Calculated properties

Formula; Case; Theory; Remark; Result
cleavage of one H atom from adsorbed CH2 to form CH* and H* on the Sc/Si termination of ScSi(010) (axes chosen so that c < a < b); -; harmonic transition-state theory on rev-vdW-DF2; this method missed its lab check on barriers; "log10 of the forward rate constant in s⁻¹ (200 °C) 4.3; log10 of the forward rate constant in s⁻¹ (300 °C) 5.8; log10 of the forward rate constant in s⁻¹ (400 °C) 6.9; log10 of the backward rate constant in s⁻¹ (300 °C, per site at unit coverages) 3.6"
dissociation of adsorbed CH3CH2OH to adsorbed CH3CH2O and H on Ru(0001) with 2.5 preadsorbed acetylacetonate ligands per nm²; 1.59 nm² cell, acac: acetylacetonate; harmonic transition-state theory on RPBE//rev-vdW-DF2; "the barrier may be too high, as the path starts above the reactants' lowest state; the reactant is unbound in this method, so this means little"; "log10 of the forward rate constant in s⁻¹ (200 °C) 8.5; log10 of the forward rate constant in s⁻¹ (300 °C) 9.4; log10 of the forward rate constant in s⁻¹ (400 °C) 10.0"
reaction Rh(acac)(cod)* + O* → Rh(acac)* + cyclo[CH(O)CH2CH2CHCHCH2CH2CH]* on Rh(111) precovered with 5.1 O per nm²; 1.57 nm² cell, acac: acetylacetonate, cod: 1,5-cyclooctadiene; harmonic transition-state theory on rev-vdW-DF2; "this method missed its lab check on clean surfaces' barriers; the barrier may be far too high, as the path may not begin at the reactant's lowest pose; the path may rise further; only an estimate, as no saddle converged; may be too fast, as any rise to the separated fragments isn't counted"; "log10 of the forward rate constant in s⁻¹ (200 °C, per site at unit coverages) -18.1; log10 of the forward rate constant in s⁻¹ (300 °C, per site at unit coverages) -12.7; log10 of the forward rate constant in s⁻¹ (400 °C, per site at unit coverages) -8.9"
reaction Ru(acac)2(CO)2* → Ru(CH3C(O)CC(CH3)O)(acac)(CO)2* + H* on Al-terminated RuAl(100) precovered with 2.5 CH3 per nm²; 1.61 nm² cell, acac: acetylacetonate; harmonic transition-state theory on optB88-vdW//rev-vdW-DF2; "the same calculation in rev-vdW-DF2 missed its lab check on clean surfaces' barriers; the barrier may be far too high, as the path may not begin at the reactant's lowest pose; may be too fast, as any rise to the separated fragments isn't counted"; "log10 of the forward rate constant in s⁻¹ (200 °C) -2.8; log10 of the forward rate constant in s⁻¹ (300 °C) 0.0; log10 of the forward rate constant in s⁻¹ (400 °C) 1.9"
the reaction Ir(MeCp)(cod)* → Ir(cod)* + (MeCp)* on Ir(211) precovered with 5.5 H per nm²; 1.82 nm² cell, cod: 1,5-cyclooctadiene; harmonic transition-state theory on r²SCAN+rVV10//rev-vdW-DF2; "the same calculation in rev-vdW-DF2 missed its lab check on clean surfaces' barriers; an adsorbate's ring lies on the surface, and has nearly left its metal; may be too fast, as any rise to the separated fragments isn't counted"; "log10 of the forward rate constant in s⁻¹ (200 °C) 12.4; log10 of the forward rate constant in s⁻¹ (300 °C) 12.4; log10 of the forward rate constant in s⁻¹ (400 °C) 12.4"
the reaction SiF3CH3* → SiF2CH3* + F* on Si-terminated ZrSi2(021) (axes c < a < b); -; harmonic transition-state theory on rev-vdW-DF2; "this method missed its lab check on barriers; DFT didn't follow the whole path"; "log10 of the forward rate constant in s⁻¹ (200 °C) 7.2; log10 of the forward rate constant in s⁻¹ (300 °C) 8.0; log10 of the forward rate constant in s⁻¹ (400 °C) 8.5; log10 of the backward rate constant in s⁻¹ (300 °C, per site at unit coverages) 2.8; log10 of the reaction probability per collision from the gas (300 °C) -5.3"
decomposition of adsorbed SiH(CH3)3 to adsorbed SiH(CH3)2 and adsorbed CH3 on Mo(110) with 8.0 preadsorbed Cl atoms per nm²; 1.12 nm² cell; harmonic transition-state theory on r²SCAN+rVV10//rev-vdW-DF2; "the same calculation in rev-vdW-DF2 missed its lab check on clean surfaces' barriers; the barrier may be too high, as the path starts above the reactants' lowest state; the layer rearranges into a higher form than its reference, and a lower one may exist; may be too fast, as any rise to the separated fragments isn't counted"; "log10 of the forward rate constant in s⁻¹ (200 °C) -14.8; log10 of the forward rate constant in s⁻¹ (300 °C) -10.4; log10 of the forward rate constant in s⁻¹ (400 °C) -7.4; log10 of the reaction probability per collision from the gas (300 °C, if the layer doesn't block it) -23.1"
Hf(NH)F2(ad) → Hf(HF)NF(ad) on HfN(100) (Hf/N-terminated); -; harmonic transition-state theory on RPBE//rev-vdW-DF2; "probably too high; no saddle, and the path may rise further"; "log10 of the forward rate constant in s⁻¹ (200 °C) -15.4; log10 of the forward rate constant in s⁻¹ (300 °C) -10.3; log10 of the forward rate constant in s⁻¹ (400 °C) -6.8"
dissociation of adsorbed CH3N(CH3)CHCH into adsorbed N(CH3)2 and C2H2 on the Al-terminated NiAl(100) surface; -; harmonic transition-state theory on r²SCAN+rVV10//rev-vdW-DF2; the same calculation in rev-vdW-DF2 missed its lab check on barriers; "log10 of the forward rate constant in s⁻¹ (200 °C) 8.8; log10 of the forward rate constant in s⁻¹ (300 °C) 9.9; log10 of the forward rate constant in s⁻¹ (400 °C) 10.6; log10 of the backward rate constant in s⁻¹ (300 °C, per site at unit coverages) 4.8"
reaction Al(dmap)Cl2* → Al(dmap)Cl* + Cl* on Al/Cu-terminated η2-CuAl(001) (axes b < c < a); dmap: 1-dimethylamino-2-propoxide; harmonic transition-state theory on optB88-vdW//rev-vdW-DF2; the same calculation in rev-vdW-DF2 missed its lab check on barriers; "log10 of the forward rate constant in s⁻¹ (200 °C) 11.0; log10 of the forward rate constant in s⁻¹ (300 °C) 11.2; log10 of the forward rate constant in s⁻¹ (400 °C) 11.4; log10 of the backward rate constant in s⁻¹ (300 °C, per site at unit coverages) 8.1; log10 of the reaction probability per collision from the gas (300 °C) 0.0"
AlH2I* → AlHI* + H* on θ-CuAl2(101) (Al/Cu-terminated); -; harmonic transition-state theory on RPBE//rev-vdW-DF2; -; "log10 of the forward rate constant in s⁻¹ (200 °C) 11.3; log10 of the forward rate constant in s⁻¹ (300 °C) 11.6; log10 of the forward rate constant in s⁻¹ (400 °C) 11.8; log10 of the backward rate constant in s⁻¹ (300 °C, per site at unit coverages) 9.4; log10 of the reaction probability per collision from the gas (300 °C) 0.0"